Computed values

## RbPt₄P [C2/m], no spin
r2SCAN results
formation enthalpy: -0.3 eV atom⁻¹

## Na₂MgFeF₆ [C2/m]
r2SCAN results
crystallographic density Dx: 3.54 g/cc
E_compound − E_competing phases: 32 meV per atom
cohesive energy (E_coh): 4.43 eV atom⁻¹

## KAg₂VS₄ [P2]
r²SCAN+rVV10 results
calculated band-gap energy: 0.9 eV

## Ni₃Co₂Se₅ [C2]
r2SCAN results
atomic volume: 20 Å^3/atom

## Ba₂Mg(BO₃)₂ [R-3m]
r2SCAN results
electronic contribution to the dielectric constant from r2SCAN: 3.27

## Ti₉Os₃Rh₄ [Pm-3m]
r2SCAN results
magnetic moment per atom: 0.0 Bohr magnetons per atom

## AgGaTe2 [I-42d]
r2SCAN results
magnetic moment per atom: 0.0 Bohr magnetons per atom

## K₃BCl₆ [C2/m]
r²SCAN+rVV10 results
crystallographic density Dx: 1.96 g/cc
E_compound − E_competing phases: 47 meV per atom
cohesive energy (E_coh): 3.51 eV atom⁻¹

## Hf3CO4 [R-3m]
r2SCAN results
magnetic moment per atom: 0.0 Bohr magnetons per atom

## La₂InGa₂ [Pbam]
r2SCAN results
magnetic moment per atom: 0.0 Bohr magnetons per atom

## B-type Eu₂O₃
r2SCAN results
maximum magnetic moment on an individual atom: 5.97 Bohr magnetons
μ0M: 1.91 T
energy of the lowest non-ferromagnetic order relative to the ferromagnetic state: 5 meV per magnetic atom

## AgBiSe2 [P21/m]
HSE06 results
calculated min. direct gap: 1.15 eV

## ScNbNi2Si2 [Pmn21]
r2SCAN results
modulus of rigidity (G): 109 GPa
Young's modulus E: 272 GPa

## CuPtO2 [Pmna]
PBE results
crystallographic density Dx: 9.88 g/cc
E_compound − E_competing phases: 2 meV per atom
cohesive energy (E_coh): 4.31 eV atom⁻¹

## Ba3FeO5 [Pnma]
r²SCAN+U results
maximum magnetic moment on an individual atom: 3.06 Bohr magnetons
μ0M: 0.00 T
energy of the lowest non-ferromagnetic order relative to the ferromagnetic state: -2 meV per magnetic atom

## Ga₂(BO₃)F₃ [P2₁2₁2]
r2SCAN results
atomic volume: 9 Å^3/atom